According to transition-state theory on rev-vdW-DF2//r²SCAN+rVV10, trichloro(cyclopentadienyl)hafnium adsorbed on amorphous MoO3 with 4.1 OH per nm² (a model of molybdenum's native oxide) (1.46 nm² cell) (remark: not checked against measurements; one patch of a glass that a learned potential made) has an Arrhenius activation energy of molecular desorption at 250 °C of 0.83 eV, a log10[k$_{des}$,mol (s⁻¹)] at 150 °C of 8.2, a log10[k$_{des}$,mol (s⁻¹)] at 250 °C of 10.2, a log10[k$_{des}$,mol (s⁻¹)] at 350 °C of 11.4 and a log10[k$_{des}$,mol (s⁻¹)] at 450 °C of 12.3.
At the transition-state theory on optB88-vdW//r²SCAN+rVV10 level, MoO2Cl2 adsorbed on a full inhibitor layer of dichlorodimethylsilane (bound by SiMe2Cl2 + H* → SiC2H6Cl* + HCl; 2.8 per nm²), less one molecule per cell, on OH-terminated amorphous SiO$_2$ (4.1 OH nm⁻²) (1.45 nm² cell) (remark: not checked against measurements; one patch of a glass that a learned potential made; the slab has a lower form; with estimated vibrations) shows an Arrhenius activation energy of molecular desorption at 400 °C of 0.75 eV, a log10[k$_{des}$,mol (s⁻¹)] at 250 °C of 10.3, a log10[k$_{des}$,mol (s⁻¹)] at 400 °C of 12.0 and a log10[k$_{des}$,mol (s⁻¹)] at 550 °C of 13.0.
At the transition-state theory on rev-vdW-DF2//r²SCAN+rVV10 level, HfCl4 adsorbed on a full inhibitor layer of methanesulfonic acid (bound by MeSO3H → CH3SO3* + ½ H2; 5.4 per nm²) on pristine Cu(111) (1.48 nm² cell) (remark: not checked against measurements; the reference layer relaxed to a lower form; with estimated vibrations) shows an Arrhenius activation energy of molecular desorption at 250 °C of 0.80 eV, a log10[k$_{des}$,mol (s⁻¹)] at 150 °C of 6.4, a log10[k$_{des}$,mol (s⁻¹)] at 250 °C of 8.3 and a log10[k$_{des}$,mol (s⁻¹)] at 350 °C of 9.5.
According to transition-state theory on optB88-vdW//r²SCAN+rVV10, MoCl5 adsorbed on a full inhibitor layer of trimethylamine (bound by NMe3 → C3H8N* + ½ H2; 3.3 per nm²) on pristine Mo(110) (1.54 nm² cell) (remark: not checked against measurements; the inhibitors move aside, over an unknown barrier; with estimated vibrations) has an Arrhenius activation energy of molecular desorption at 400 °C of 3.78 eV, a log10[k$_{des}$,mol (s⁻¹)] at 250 °C of -18.4, a log10[k$_{des}$,mol (s⁻¹)] at 400 °C of -10.3 and a log10[k$_{des}$,mol (s⁻¹)] at 550 °C of -5.1.